Within rev-vdW-DF2, the band of the bend of OH bonded to Hf and Si (one mode per cell) at the reacting site after the step O-HfBr3* + H → O-HfBr2* + HBr (earlier: HfBr4 binds at O-H and loses Br as HBr) on OH-terminated α-cristobalite SiO2(101) with 4.9 single Si-OH groups per nm² (simulation cell of 1.6 nm²) (remark: such values missed their lab check in r2SCAN+rVV10; the product may have lower forms) is found to have a harmonic frequency ω of 1086 1/cm.